Computed values

Within rev-vdW-DF2, SiH3Cl* on Si-terminated CoSi2(111) is found to have a zero-point energy change on adsorption of 0.02 eV, a net Bader charge on the adsorbate of -0.03 e, a work function change on adsorption (one adsorbate per 1.12 nm²) of -0.12 eV and a highest harmonic wavenumber of the adsorbate of 2189 cm-1.
Within r2SCAN + Landauer transport, the MnP-type NiSi(010) / 7 atomic planes of Ti-terminated rock-salt TiN(111) / MnP-type NiSi(010) junction (listed from the bottom up, matched at 4:15:4 surface cells, strained by up to 3.7%, each crystal's close-packed rows turned from the last one's by 5° then 5°) (remark: this method missed its lab check on sharp joins of pure metals; an idealized interface) is found to have a specific resistance of 3.93 fΩ m², a mean electron reflection probability of 69.0 % and a Landauer conductance per area of 0.1756 ×10¹⁵ S/m².
An H atom (neighbours Ga at 1.65 Å (which has 3 O), Zn at 1.72 Å (3 O); nearest O at 2.75 and 2.85 Å) at an O vacancy holding one H (charge 0; as H on metal; the missing O was bonded to 1 Ga and 2 Zn; nearest metals Ga at 1.7 Å, Zn at 2.1 Å, In at 2.6 Å, Zn at 3.0 Å and Zn at 3.4 Å) in InGaZnO4 in the amorphous phase was studied in LAK on r2SCAN geometries (remark: not checked against measurements; a learned potential made the glass; this form is never the stable one in HSE06), where its isotropic ¹H hyperfine coupling equals 33.9 MHz, its principal ¹H hyperfine value (smallest in size) equals 30.3 MHz, its principal ¹H hyperfine value (middle in size) equals 31.1 MHz and its principal ¹H hyperfine value (largest in size) equals 40.2 MHz.
Within RPBE, the (10-13)[1-210] symmetric tilt grain boundary in hcp Ru (remark: the same calculation in r2SCAN missed its lab check) is found to have a grain boundary energy of 0.698 J/m².
The initial uptake of hydridodimethylaluminium with no inhibitor on Cu(111) (bare) versus SiOCH, represented by methylated amorphous SiO2 with 2.8 Si–CH3 and 1.4 OH per nm² (precursor partial pressure 10 Pa) was studied in transition-state theory on optB88-vdW//r2SCAN+rVV10 (no better than guessing on published processes) (remark: r2SCAN+rVV10 missed its lab check on sticking probabilities; first steps on ideal surfaces, not a film's selectivity; one patch of a glass that a learned potential made; the slab may have a lower form; this approach missed its lab check on selectivity; uptake on Cu(111) may be too high), where its log10 of the uptake rate on Cu(111) over that on SiOCH (150 °C) equals 0.0, its log10 of the uptake rate on Cu(111) over that on SiOCH (250 °C) equals 0.0 and its log10 of the uptake rate on Cu(111) over that on SiOCH (350 °C) equals 0.0.
Within RPBE//r2SCAN+rVV10, the reaction 2 As (top layer) → As2(g) + a dimer vacancy (desorption of a group V dimer) at the two atoms of one dimer (bare As and bare As) on clean Ge(001)-(2×1) (surface cell area 2.56 nm²) (remark: not checked against measurements) is found to have a reaction energy (to the separated products) of 3.31 eV.
Within HSE06 on r2SCAN+rVV10 geometries, an M-phase (P21/c) HfO2 (011) film with 7 layers of metal ions and vacuum on both sides (before adsorption) (remark: not checked against measurements; the k-mesh can miss a band edge) is found to have an ionisation energy (face with the higher vacuum level) of 7.19 eV, an ionisation energy (face with the lower vacuum level) of 6.68 eV, an electron affinity (face with the higher vacuum level) of 2.17 eV, an electron affinity (face with the lower vacuum level) of 1.66 eV and a calculated band gap (counting any surface states) of 5.02 eV.
Within ωB97M-V//ωB97X-D3(BJ), gaseous GaEtCl (name: chloro(ethyl)gallium) (remark: not checked against measurements) is found to have a vertical ionization energy of 7.86 eV, an adiabatic ionization energy of 6.85 eV, a vertical electron affinity of 1.35 eV, an adiabatic electron affinity of 1.89 eV and an anion vertical detachment energy of 2.21 eV.
the Σ5 (310)[001] symmetric tilt grain boundary in rock-salt MgO was studied in GGA-PBEsol (remark: not checked against measurements), where its work of separation equals 1.39 J/m².
Within scalar-relativistic r2SCAN, an isolated pair of neutral Si and Ar atoms (lowest electronic state found, positive if the Ar end is positive) is found to have a dipole moment (1 Å apart) of 4.55 D, a dipole moment (1.1 Å apart) of 4.60 D, a dipole moment (1.2 Å apart) of 4.67 D, a dipole moment (1.3 Å apart) of 4.71 D, a dipole moment (1.4 Å apart) of 4.70 D and a dipole moment (1.5 Å apart) of 4.62 D.
The reaction GaCl3(g) → GaCl2* + Cl* (dissociative adsorption; the two halves go to opposite ends of two neighbouring dimers) at whichever two nearby dimer atoms give the lowest path (bare Ge and bare Ge) on clean Ge(001)-(2×1) (surface cell area 2.56 nm²) was studied in r2SCAN+rVV10, where its Ga-Ge distance at the transition state (a bond that the reaction forms) equals 2.54 Å, its Cl-Ge distance at the transition state (a bond that the reaction forms) equals 2.38 Å, its Ga-Cl distance at the transition state (a bond that the reaction breaks) equals 2.55 Å and its lower bound on the transition state's imaginary frequency equals 13 cm-1.
Ca and Hf co-doped wurtzite GaN (25% and 25% of cation sites, respectively) (relaxed lattice parameters and positions (zero stress), one Ga24Ca12Hf12N48 SQS, no configurational averaging) was studied in r2SCAN+rVV10, where its volume per cation site equals 27.23 Å³, its c/a ratio equals 1.531 and its mean internal parameter u equals 0.3943.
Within CCSD(T)//ωB97X-D3(BJ), the gas-phase dissociative electron attachment e⁻ + SnFCl3 → SnCl3 + F⁻ (remark: not checked against measurements) is found to have a thermochemical threshold energy at 0 K of 1.36 eV.
F_O in amorphous In-Ga-Zn-O (In:Ga:Zn = 2:1:3) (charge +1, as a fluoride ion, with F bonded to Ga at 1.93 Å, Zn at 2.16 Å, Zn at 2.37 Å, In at 2.56 Å) was studied in r²SCAN (remark: a learned potential made the glass), where its highest harmonic wavenumber of the defect's atoms, with the host held equals 380 cm-1 and its Bader charge of that F equals -0.80 e.
An O atom (bonded to 2 Ga and 1 Zn; to 1 In, 2 Ga and 1 Zn without the defect; 2.39 Å from the defect) at an O vacancy holding one H (charge +1; as H on metal; the missing O was bonded to 2 In and 2 Ga; nearest metals Ga at 2.1 Å, In at 2.2 Å, In at 2.2 Å, Ga at 2.4 Å and In at 3.5 Å) in a-In–Ga–Zn–O with cation ratio In:Ga:Zn = 3:2:1 was studied in r²SCAN (remark: such values missed their lab check; a learned potential made the glass), where its quadrupole coupling C_Q of ¹⁷O equals 3.82 MHz and its field-gradient asymmetry η equals 0.30.
An O atom (of a hydroxyl; neighbours Zn at 2.00 Å (which has 3 O), Zn at 2.03 Å (4 O), Zn at 2.08 Å (5 O); H at 1.008 Å; 1.01 Å from the defect) at interstitial H (charge -1; as a hydroxyl; nearest metals Zn at 2.3 Å, Zn at 2.3 Å, Zn at 2.6 Å, Zn at 2.7 Å and Zn at 2.9 Å) in In-Zn-O in the amorphous phase (In:Zn at. ratio 1:5) was studied in r2SCAN ΔSCF (remark: a learned potential made the glass; it may ionize in a larger cell; metals trap two of the electrons, and in HSE06 such forms are almost never as stable as charge +1; without the cell's charged background, about 0.2 eV higher per unit of positive charge), where its core-level O 1s binding-energy shift (relative to its element's mean in the defect-free film) equals 0.65 eV.
Within CCSD(T)//ωB97X-D3(BJ), gaseous GaCl(NEtMe) (name: chloro(ethylmethylamido)gallium) (remark: not checked against measurements; the ion is at best metastable) is found to have an adiabatic ionization energy of 6.94 eV.
Within LC-ωPBE-D3(BJ)/SMD//B3LYP-D4, Si–O bond cleavage in SiF3-OGe(OH)3 (a cluster model of SiGe oxide) by H3PO4 in aqueous solution (microsolvated by 3 extra waters, 1 mol/L etchant, associative route) (remark: this method missed its lab check; the change with temperature is unreliable) is found to have a log10 of the Eyring rate per bond in s⁻¹ (80 °C, 1 mol/L of etchant) of 5.8 and a log10 of the Eyring rate per bond in s⁻¹ (160 °C, 1 mol/L of etchant) of 4.8.
the gas-phase dissociation PGMEA⁻ (in loosely held pieces) → CH3OCH2CHCH3⁻ (as loosely held pieces) + OAc (parent molecule: 1-methoxy-2-propyl acetate) was studied in ωB97M-V//ωB97X-D3(BJ) (remark: not checked against measurements; the ion is at best metastable), where its dissociation energy at 0 K equals 2.57 eV.
Within r2SCAN on r2SCAN+rVV10 geometries, a surface O atom (bonded to H and Al, and to Al of the adsorbate; 0.5 Å below the adsorbate-free surface's top heavy atom) beside intact adsorbed AlEt3 on amorphous Al2O3 with 7.2 OH groups/nm² (θ = 0.90 nm⁻²) (remark: one small patch, and a learned potential made the glass; the surface is metastable, as it has a lower form) is found to have a Bader charge of O (ground state) of -1.47 e and a Bader charge of O (with the core hole, counting its charge) of -1.07 e.
gaseous AlF2Cl (name: chlorodifluoroaluminium) was studied in ωB97M-V//ωB97X-D3(BJ), where its Al 3s share of the extra electron's orbital in the relaxed anion equals 43 %, its Al 3p share of the extra electron's orbital in the relaxed anion equals 27 %, its Cl 3p share of the extra electron's orbital in the relaxed anion equals 9 %, its F 2p share of the extra electron's orbital in the relaxed anion equals 8 %, its share of the extra electron's orbital in the relaxed anion that lies outside the free atoms' occupied shells equals 12 % and its root-mean-square radius of the extra electron's orbital in the relaxed anion equals 1.9 Å.
the monoanion [Ru(C10H12N2O8)(H2O)]⁻ in water solution (octahedral, doublet, ligand bound by 2 amine N and 3 carboxyl O; ligand, in any protonation state: ethylenediaminetetraacetate) was studied in ωB97M-V/SMD//B3LYP-D4 with no outer waters, where its HOMO energy equals -8.968 eV, its LUMO energy (may be a diffuse state) equals -0.774 eV, its continuum solvation energy equals -341.0 kJ/mol and its dipole moment (about the center of mass) equals 15.97 D.
CuAl2 in I4/mcm (0.2 at.% excess Cu) was studied in r2SCAN + transition-state theory with r2SCAN vibrations (remark: this method missed its lab check on diffusion in compounds; a lower path may exist), where its Arrhenius activation energy at 300 °C of the net-transport (not tracer) diffusivity of Cu (in the basal plane) equals 1.63 eV, its log10 of the net-transport (not tracer) diffusivity of Cu in cm²/s at 100 °C (in the basal plane) equals -26.6, its log10 of the net-transport (not tracer) diffusivity of Cu in cm²/s at 300 °C (in the basal plane) equals -19.2, its log10 of the net-transport (not tracer) diffusivity of Cu in cm²/s at 400 °C (in the basal plane) equals -16.9, its prefactor of the net-transport (not tracer) diffusivity of Cu (in the basal plane) equals 2e-05 cm²/s and its activation volume of the net-transport (not tracer) diffusivity of Cu (in the basal plane) equals 1.00 atomic volumes.
Within r²SCAN, Ta on Zr's site in monoclinic ZrO2 in P21/c (in its lowest form at each charge) (remark: the supercell may bias an open shell's anisotropy; not checked against measurements) is found to have a lowest principal value of the elastic dipole (positive if it expands the crystal) (charge 0) of -6.9 eV, a middle principal value of the elastic dipole (positive if it expands the crystal) (charge 0) of -3.6 eV and a highest principal value of the elastic dipole (positive if it expands the crystal) (charge 0) of -0.8 eV.